First-principles data

Q: What does DFT (r2SCAN) give for sulfur-site bromine in Cu2HgSnS2Se2 (C2) (site fraction 1/8)?
A: The lattice constant a is 12.79 Å, the lattice constant b is 5.731 Å, the lattice constant c is 5.754 Å, the mean distance from the doped site to its 4 nearest neighbours is 2.769 Å and the change in volume per atom is 2.181 %.

Task: estimate the EV93 result for a neutral Sb vacancy in YPb2SbO6 (C2/m) (40-atom cell).
Answer: computed widest gap near the Fermi level 1.723 eV and computed gap between filled and empty levels 0.000 eV

Q: What does r2SCAN+SOC give for Li substituting for Nb in NbIr3 (Pm-3m) (1 in 8) (remark: doubtful: it includes the strain energy of another functional's geometry)?
A: The substitution energy is 2.3 eV.

Q: What does DFT (PBEsol) give for Sc2Pt2Ga3Al (Cm)?
A: The density of states within about 0.2 eV of the Fermi level is 0.381 states/eV per atom, the shear modulus (Hill average) is 57.80 GPa, the Young's modulus (Hill average) is 150.8 GPa, the Poisson's ratio (Hill average) is 0.305, the longitudinal speed of sound in a polycrystal is 4.806 km/s and the transverse speed of sound in a polycrystal is 2.547 km/s.